Computed values

Formula & Symmetry & Case & Method & Remark & Result \\
\hline
orthorhombic FeAlF₅(100) surface & Immm, no. 71 & 3.6 Å film & DFT (PBE) & - & average nearest-neighbor distance ⟨dNN⟩ 1.803 Å; extent of the slab's atomic coordinates along the surface normal 2.351 Å; shortest interatomic distance 1.689 Å \\
cubic Mn(311) surface & Fm3̄m, no. 225 & 13.6 Å film & DFT (PBEsol) & doubtful & average nearest-neighbor distance ⟨dNN⟩ 2.364 Å; extent of the slab's atomic coordinates along the surface normal 12.18 Å; shortest interatomic distance 2.286 Å \\
orthorhombic MnPBr(100) surface & Pca2₁, no. 29 & 8.8 Å film & DFT (PBE) & not the ground state & average nearest-neighbor distance ⟨dNN⟩ 2.297 Å; extent of the slab's atomic coordinates along the surface normal 10.60 Å; shortest interatomic distance 2.140 Å \\
trigonal Ag₂CuAl(112̄0) surface & P3m1, no. 156 & 8.5 Å film & DFT (PBEsol) & - & average nearest-neighbor distance ⟨dNN⟩ 2.546 Å; extent of the slab's atomic coordinates along the surface normal 7.149 Å; shortest interatomic distance 2.391 Å \\
tetragonal Sc₄InN₅(110) surface & I4/mmm, no. 139 & 9.1 Å film & DFT (r2SCAN) & - & average nearest-neighbor distance ⟨dNN⟩ 2.197 Å; extent of the slab's atomic coordinates along the surface normal 6.944 Å; shortest interatomic distance 2.166 Å \\
tetragonal Pb₃SSeTe(100) surface & I4mm, no. 107 & 8.7 Å film & DFT (PBEsol) & - & average nearest-neighbor distance ⟨dNN⟩ 2.872 Å; extent of the slab's atomic coordinates along the surface normal 7.529 Å; shortest interatomic distance 2.771 Å \\
monoclinic In₃GaSb₄(010) surface & Cm, no. 8 & 6.9 Å film & DFT (PBE) & - & average nearest-neighbor distance ⟨dNN⟩ 2.784 Å; extent of the slab's atomic coordinates along the surface normal 5.293 Å; shortest interatomic distance 2.677 Å \\
zinc-blende GaN(110) surface & - & 6.4 Å film & DFT (PBE) & - & average nearest-neighbor distance ⟨dNN⟩ 1.906 Å; extent of the slab's atomic coordinates along the surface normal 4.883 Å; shortest interatomic distance 1.865 Å \\
cubic LiAlF₄(110) surface & P4̄3m, no. 215 & 11.7 Å film & DFT (PBEsol) & - & average nearest-neighbor distance ⟨dNN⟩ 1.719 Å; extent of the slab's atomic coordinates along the surface normal 11.60 Å; shortest interatomic distance 1.661 Å \\
Sn2SSe & Pmn21 & (100) surface, 4.1 Å film & DFT (PBE) & - & average nearest-neighbor distance ⟨dNN⟩ 2.657 Å; extent of the slab's atomic coordinates along the surface normal 3.254 Å; shortest interatomic distance 2.608 Å \\
SrAu2 & P6/mmm & (11-20) surface, 7.2 Å film & DFT (PBE) & - & average nearest-neighbor distance ⟨dNN⟩ 2.931 Å; extent of the slab's atomic coordinates along the surface normal 4.761 Å; shortest interatomic distance 2.758 Å \\
tetragonal FeGa₃(001) surface & P4₂/mnm, no. 136 & 9.8 Å film & DFT (PBE) & doubtful & average nearest-neighbor distance ⟨dNN⟩ 2.418 Å; extent of the slab's atomic coordinates along the surface normal 9.681 Å; shortest interatomic distance 2.334 Å \\
EuGe2-type CaSi₂(112̄0) surface & P3̄m1, no. 164 & 3.9 Å film & DFT (PBEsol) & - & average nearest-neighbor distance ⟨dNN⟩ 2.582 Å; extent of the slab's atomic coordinates along the surface normal 2.025 Å; shortest interatomic distance 2.321 Å \\
orthorhombic In₂NCl & Pmn2₁, no. 31 & ultrathin sheet, 1 layer & PBE+D3(BJ) & - & average nearest-neighbor distance ⟨dNN⟩ 2.198 Å; z_max − z_min of the atomic positions 5.684 Å; cell parameter a 3.607 Å; lattice parameter b 11.00 Å \\
Ga2AlN3 & P3m1 & (11-20) surface, 9.5 Å film & DFT (PBE) & - & average nearest-neighbor distance ⟨dNN⟩ 1.892 Å; extent of the slab's atomic coordinates along the surface normal 8.123 Å; shortest interatomic distance 1.805 Å \\
L12 Pd₃Sn(111) surface & - & 11.5 Å film & DFT (r2SCAN) & - & average nearest-neighbor distance ⟨dNN⟩ 2.804 Å; extent of the slab's atomic coordinates along the surface normal 9.256 Å; shortest interatomic distance 2.787 Å \\